LaBiFeAlO6 [R3] was studied in PBEsol+DMFT (remark: not the ground state), where its largest lasting moment of a d shell in the paramagnet equals 4.699 μB and its largest instantaneous moment of a d shell equals 4.726 μB.
BeSe (beryllium selenide) [P42/mnm, No. 136] (uniaxial strain ε = -1% along [001]) was studied in GFN1-xTB (tight binding), where its volume equals 17.8 Å³ per atom.